Computed values

Calculations on Li3Pd (Fm-3m) with PBEsol + Boltzmann transport with electron-phonon scattering (remark: the same calculation in r2SCAN missed its lab check) yield a phonon-limited resistivity at 295 K of 9.90 μΩ cm and an electron mean free path at 295 K, as ρλ over the phonon-limited resistivity of 13.1 nm.